DFT results

Formula, Space group, Method, Result
VTiSiGe3, C2, DFT (r2SCAN), volumetric mass density 6.524 g/cc; average distance from each atom to its closest neighbor 2.560 Å; unit-cell edge length a 4.853 Å; lattice parameter b 8.409 Å; unit-cell parameter c 4.936 Å; conventional unit cell angle β 119.4 °
orthorhombic yttrium manganese cobalt germanide YMnCoGe2, F222, DFT (r2SCAN), volumetric mass density 6.841 g/cc; average distance from each atom to its closest neighbor 2.575 Å; average nearest-neighbor distance around Co (CN = 4) 2.451 Å
W2GeSi3, C2, DFT (r2SCAN), volumetric mass density 10.54 g/cc; average distance from each atom to its closest neighbor 2.612 Å; unit-cell edge length a 4.600 Å; lattice parameter b 7.962 Å; unit-cell parameter c 5.060 Å; conventional unit cell angle β 116.9 °
HgPAs, R3m, DFT (PBEsol), volumetric mass density 7.111 g/cc; average distance from each atom to its closest neighbor 2.713 Å; unit-cell edge length a 3.396 Å; unit-cell parameter c 21.49 Å; mean distance between the phosphorus site and the 3 closest atoms 2.372 Å